1. RhIrSrS6 [P312, No. 149]: PBEsol lowest zone-center optical phonon frequency (negative if imaginary) -69.80 cm^-1
2. Al4InCu5 [P4/mmm, No. 123]: MACE-MPA-0 (machine-learned potential) (remark: doubtful: it relaxed to a cell whose proportions differ from the given one's by over 8%) lowest zone-center optical phonon frequency (negative if imaginary) 49.32 cm^-1